1. PtPdAu2 (space group No. 10), +1% uniaxial strain along [001]: EAM (force field) cell volume per atom 16 Å³/atom
2. ScAlN2 (space group No. 166): MACE-MPA-0 (machine-learned potential) cell volume per atom 10 Å³/atom
3. HfCoVSi2 (space group No. 119): PBEsol cell volume per atom 14 Å³/atom
4. L12 CuPt3 (space group Pm-3m): PBEsol cell volume per atom 14 Å³/atom
5. Fe7Ni (space group Im-3m), -3% uniaxial strain along [110]: EAM (force field) cell volume per atom 12 Å³/atom
6. PdCo (space group No. 166): PBE (remark: not the ground state) cell volume per atom 13 Å³/atom
7. W3MoSe8 (space group Pmm2), -1% biaxial strain in the (010) plane: GFN1-xTB (tight binding) cell volume per atom 19 Å³/atom
8. Au3Ag4In5 (space group No. 156), +0.5% biaxial strain in the (0001) plane: PBE+D3(BJ) cell volume per atom 20 Å³/atom
9. KNaI2 (space group No. 166): RPBE cell volume per atom 44 Å³/atom
10. Hf3CN2 (space group No. 11), -1% biaxial strain in the (001) plane: r²SCAN cell volume per atom 12 Å³/atom
11. Gd2Mn12Co5 (space group R-3m): PBE+U cell volume per atom 13 Å³/atom
12. Sn2Ge3SSe4 (space group No. 8), +1% biaxial strain in the (001) plane: PET-OMat-S (machine-learned potential) cell volume per atom 26 Å³/atom